Calculated properties

LDA predicts that ordered Al0.5In0.5P0.75As0.25 [No. 156] has an atomic volume of 23.0 Å^3/atom.

PET-OMat-S (machine-learned potential) predicts that the Sc-Ir-Co-In compound ScIrCoIn [No. 119] has an atomic volume of 16.1 Å^3/atom.

WC gives the Y-Li-Ag compound YLi4Ag [No. 216] an atomic volume of 18.1 Å^3/atom.

r²SCAN gives the Cr-Fe-Pd compound CrFe2Pd2 [No. 69] (remark: doubtful) an atomic volume of 13.7 Å^3/atom.

r2SCAN+D3(BJ)+SOC gives CsKAgSb (cesium potassium silver antimonide) [No. 11] (biaxially strained by -2.4% in the (001) plane) an atomic volume of 36.2 Å^3/atom.

AM05 predicts that the Ca-Pd-Au compound Ca2Pd3Au [No. 166] has an atomic volume of 18.9 Å^3/atom.

SevenNet-l3i5 (machine-learned potential) predicts that CdLi2SiSe2STe [No. 8] (biaxially strained by +1.6% in the (001) plane) has an atomic volume of 25.5 Å^3/atom.

r2SCAN+D3(BJ)-ATM predicts that TiGeO4 [No. 88] has an atomic volume of 9.4 Å^3/atom.